Q: What does B2GP-PLYP-D3(BJ)//ωB97X-D3(BJ) give for the dissociative attachment process e + SO2Br2 → O + SOBr2⁻ in the gas phase (remark: not checked against measurements)?
A: The thermochemical onset at 0 K is 1.14 eV.

Task: estimate the CCSD(T)//ωB97X-D3(BJ) result for the gas-phase dissociative electron attachment e⁻ + TeCl(OMe) → Te(OMe) + Cl⁻ (remark: not checked against measurements).
Answer: thermochemical onset at 0 K -0.80 eV

Q: What does r2SCAN-D4//ωB97X-D3(BJ) give for the gas-phase dissociative ionization e⁻ + AlH(NHMe) → Al(NHMe) + H⁺ + 2 e⁻ (remark: not checked against measurements)?
A: The thermochemical onset at 0 K is 15.63 eV.

Q: What does ωB97M-V//ωB97X-D3(BJ) give for the gas-phase ion-pair formation e⁻ + V(NMe2)3 → V(NMe2)2⁺ + NMe2⁻ + e⁻ (remark: not checked against measurements)?
A: The thermochemical onset at 0 K is 8.66 eV.

Task: estimate the B2GP-PLYP-D3(BJ)//ωB97X-D3(BJ) result for the gas-phase ion-pair formation e⁻ + Ti(NEtMe) → Ti⁻ + NEtMe⁺ (rearranged) + e⁻ (remark: not checked against measurements; a ground state's spin is unsure).
Answer: thermochemical onset at 0 K 8.01 eV

Task: estimate the ωB97M-V//ωB97X-D3(BJ) result for the gas-phase dissociative ionization e⁻ + ZnMe2(PH3) → ZnMe(PH3)⁺ + CH3 + 2 e⁻ (remark: not checked against measurements).
Answer: thermochemical onset at 0 K 8.47 eV

Q: What does r2SCAN-D4//ωB97X-D3(BJ) give for the gas-phase dissociative electron attachment e⁻ + AlMe2(NSi2H6) → AlMe2⁻ + NSi2H6 (remark: not checked against measurements)?
A: The thermochemical onset at 0 K is 3.95 eV.

Q: What does CCSD(T)//ωB97X-D3(BJ) give for the gas-phase dissociative electron attachment e⁻ + HfCl2(NMe2) → HfCl2⁻ + NMe2 (remark: not checked against measurements)?
A: The thermochemical onset at 0 K is 2.76 eV.

Q: What does r2SCAN-D4//ωB97X-D3(BJ) give for the reaction SiHCl3(g) + e⁻ → SiCl3⁺(g) + H(g) + 2e⁻ (remark: not checked against measurements)?
A: The thermochemical onset at 0 K is 11.65 eV.

Q: What does CCSD(T)//ωB97X-D3(BJ) give for the gas-phase dissociative electron attachment e⁻ + SF → S + F⁻ (remark: not checked against measurements)?
A: The thermochemical onset at 0 K is 0.20 eV.

Q: What does ωB97M-V//ωB97X-D3(BJ) give for the reaction SiCl2(NCO)(g) + e⁻ → SiCl2⁻(g) + NCO(g) (remark: not checked against measurements)?
A: The thermochemical onset at 0 K is 1.91 eV.

Q: What does PBE0-D3(BJ)//ωB97X-D3(BJ) give for the gas-phase dissociative ionization e⁻ + (SiH3)2O → SiH2(OSiH3)⁺ + H + 2 e⁻ (remark: not checked against measurements)?
A: The thermochemical onset at 0 K is 10.91 eV.

Task: estimate the r2SCAN-D4//ωB97X-D3(BJ) result for the gas-phase dissociative ionization e⁻ + WClBr4 → WBr4⁺ + Cl + 2 e⁻ (remark: not checked against measurements).
Answer: thermochemical onset at 0 K 10.48 eV

Q: What does B2GP-PLYP-D3(BJ)//ωB97X-D3(BJ) give for the gas-phase dissociative ionization e⁻ + RhCp(CO)(NMe3) → RhCp(CO)⁺ + NMe3 + 2 e⁻ (remark: not checked against measurements)?
A: The thermochemical onset at 0 K is 8.48 eV.

Task: estimate the PBE0-D3(BJ)//ωB97X-D3(BJ) result for the reaction FeF(CO)3(g) + e⁻ → FeF(CO)2⁻(g) + CO(g) (remark: not checked against measurements; a ground state's spin is unsure).
Answer: thermochemical onset at 0 K -1.03 eV

Task: estimate the B2GP-PLYP-D3(BJ)//ωB97X-D3(BJ) result for the Cd(OH)⁺ + OH + 2e⁻ channel in electron ionization of gas-phase Cd(OH)2 (remark: not checked against measurements).
Answer: thermochemical onset at 0 K 11.82 eV